Simulation summary

Within the study of doping limits (r2SCAN, against HSE06's band edges), pyrochlore cadmium pyrotantalate is found to have a p-type pinning energy relative to the VBM of 1.61 eV and an n-type doping limit below the CBM of -0.31 eV.